Computed values

[r²SCAN] ZrAg5 (P4/mmm): volume = 18.1 Å³/atom
[r²SCAN] BaSrAgAu (Amm2): interband ε2 (3 eV) = 4.7, interband ε2 (5 eV) = 4.3